DFT results

[HSE] tripod kagome Gd3Mg2Sb3O14: theoretical E_g^dir = 4.81 eV, theoretical fundamental gap including spin–orbit effects = 4.60 eV
[r²SCAN] Y2Ag (#123): E_form = -0.19 eV atom⁻¹
[r²SCAN] CaNi2Al9 (#191): Fermi-level density of states = 0.32 per eV per atom
[r2SCAN+rVV10] LaAu2Bi (P63/mmc): hyperbolic spectral bandwidth Δ(ħω) = 0.00 eV, mean interband ε″ (800–2500 nm) = 39
[r²SCAN] V2MoRh (#123): plasma energy = 4.69 eV, root-mean-square Fermi velocity = 3.42 ×10⁵ m/s, figure of merit ρ_0λ = 9.01 ×10⁻¹⁶ Ω m², ω_p,min = 4.65 eV, largest principal plasma frequency = 4.75 eV, electrical resistivity times electron mean free path (ρ·λ) for transport along the best axis = 8.41 ×10⁻¹⁶ Ω m²
[r2SCAN+rVV10] chalcopyrite ZnSiSb2: hole effective mass in the ab plane = 0.28 m_0, m_h* (∥ c) = 0.24 m_0
[r2SCAN shifted to the HSE06 gap + spin-orbit coupling] BiSbO3 (#15): refractive index at 589 nm for light polarized along b = 2.49, refractive index at 589 nm in a direction 27° from the a axis = 2.54, n (λ = 589 nm, E at 12° to c) = 2.59
[r²SCAN] Cu2Si (Cm): absorptive part of the interband relative permittivity at 0.5 eV = 80, absorptive part of the interband relative permittivity at 0.75 eV = 73, absorptive part of the interband relative permittivity at 1 eV = 51, absorptive part of the interband relative permittivity at 1.25 eV = 41, absorptive part of the interband relative permittivity at 1.5 eV = 30, absorptive part of the interband relative permittivity at 2 eV = 26